Calculated properties

| Formula | Symmetry | Method | Nearest neighbours (Mn–O) [Å] | Nearest neighbours (Cu–O) [Å] | Nearest neighbours (Pu–O) [Å] |
|---|---|---|---|---|---|
| CuMnPu2O8 | Cmmm | r2SCAN | 1.84 | 1.87 | 1.97 |